First-principles data

## Sr$_2$PtSn$_2$ intermetallic (space group C2/m)
r²SCAN results
N(E$_F$) with SOC: 0.45 per eV per atom

## BiNi$_4$O$_8$ (bismuth nickel oxide) (space group R-3)
r2SCAN+U results
N(E$_F$) with SOC: 0.05 per eV per atom

## La$_2$Au$_3$As$_3$ (lanthanum gold arsenide) (space group P6$_3$/mcm)
r2SCAN+rVV10 results
N(E$_F$) with SOC: 0.05 per eV per atom

## Ta$_5$Nb$_2$W$_5$ intermetallic (space group C2/m)
r²SCAN results
N(E$_F$) with SOC: 0.82 per eV per atom
cohesive energy per atom with spin-orbit coupling (SOC): 7.41 eV atom⁻¹

## Ba$_2$Pt$_3$InSn$_4$ intermetallic (space group P-4m2)
r²SCAN results
N(E$_F$) with SOC: 0.41 per eV per atom

## LaMgSb$_3$ (lanthanum magnesium antimonide) (space group Pbcm)
r2SCAN+rVV10 results
N(E$_F$) with SOC: 0.32 per eV per atom

## ThAu$_2$Ge$_2$ (thorium gold germanide) (space group I4/mmm)
r²SCAN results
N(E$_F$) with SOC: 0.30 per eV per atom

## LiGdSn intermetallic (space group P6$_3$mc)
r²SCAN results
N(E$_F$) with SOC: 0.12 per eV per atom

## UCuSn intermetallic (space group P6$_3$/mmc)
r²SCAN results
N(E$_F$) with SOC: 0.44 per eV per atom

## SrPdPtSn2 (space group P4/nmm)
r²SCAN results
N(E$_F$) with SOC: 0.44 per eV per atom

## TiNbPt$_2$ intermetallic (space group P4/mmm)
r²SCAN results
N(E$_F$) with SOC: 0.61 per eV per atom
cohesive energy per atom with spin-orbit coupling (SOC): 6.16 eV atom⁻¹

## Pr$_{12}$Re$_5$C$_{15}$ (praseodymium rhenium carbide) (space group P-62m)
r²SCAN results
N(E$_F$) with SOC: 0.21 per eV per atom

## Tl$_2$Co$_3$ScF$_{12}$ (thallium cobalt scandium fluoride) (space group C2/m)
r2SCAN+U results
N(E$_F$) with SOC: 0.47 per eV per atom

## CaIrCu (space group Imma)
r²SCAN results
N(E$_F$) with SOC: 0.62 per eV per atom
cohesive energy per atom with spin-orbit coupling (SOC): 4.49 eV atom⁻¹

## W$_3$Mn intermetallic (space group Pm-3n)
r²SCAN results
N(E$_F$) with SOC: 0.72 per eV per atom
cohesive energy per atom with spin-orbit coupling (SOC): 6.36 eV atom⁻¹

## Ca3Pt2Au (space group Cmmm)
r²SCAN results
N(E$_F$) with SOC: 0.33 per eV per atom